Simulation summary

Calculations on Sr3GeS [P3m1] (+1% biaxial strain in the (0001) plane) with PBEsol yield a lattice constant a of 4.899 Å, a lattice constant c of 8.330 Å, a density of 3.526 g/cm³, a mean distance to the nearest neighbour of 3.037 Å, a shortest distance from S to its first shell of neighbours of 2.991 Å and a longest distance from S to its first shell of neighbours of 3.049 Å.